First-principles data

crystal; method; result
1L-AlOCl/1L-CdPSe3; HSE06 with r2SCAN's spin-orbit shift; "theoretical energy gap of CdPSe3 2.37 eV; theoretical energy gap of AlOCl 7.51 eV"
1L-BiITe/1L-BiTeI; HSE06 with r2SCAN's spin-orbit shift; "theoretical energy gap of BiTeI 1.17 eV; theoretical energy gap of BiITe 1.17 eV"